DFT results

vdW-DF2 predicts that HfGe2SiO8 in Pm has a computed band-gap energy of 0.86 eV.
rev-vdW-DF2 gives NbS2 in P-3m1 a C<sub>13</sub> of 13.28 GPa, a C<sub>33</sub> of 55.65 GPa, a C<sub>44</sub> of 18.63 GPa and a Hill-averaged Poisson ratio of 0.209.
PW91 gives Si<sub>3</sub>ZrO<sub>8</sub> in Cmmm (remark: doubtful: it includes the strain energy of another functional's geometry) an E<sub>f</sub> of -2.17 eV atom⁻¹.
GGA-PBEsol gives ordered Si<sub>0.25</sub>Ge<sub>0.75</sub> in P3m1 (+1% biaxial strain parallel to (0001)) a computed band-gap energy of 0.00 eV.
GLLB-SC gives Li<sub>8</sub>PbO<sub>6</sub> in R-3 ([1-100]–[0001] shear strain: +4.5%) (remark: doubtful) a directionally averaged hole effective mass (harmonic mean) of 2.090 mₑ.
GGA-PBE predicts that Ga<sub>2</sub>ScN<sub>3</sub> in P6<sub>3</sub>mc (uniaxial strain ∥ [11-20]: +0.8%) has an E(ε) − E(0) of 0.547 meV per atom and a σ (uniaxial, tension positive) of 1.660 GPa.
GGA-PBEsol predicts that HfZrTiN<sub>3</sub> in P3m1 has an E<sub>f</sub> of -1.89 eV atom⁻¹.
PW91 predicts that ZrNbF6 in Fm-3m (-0.5% biaxial strain in the (111) plane) has a computed band-gap energy of 0.00 eV.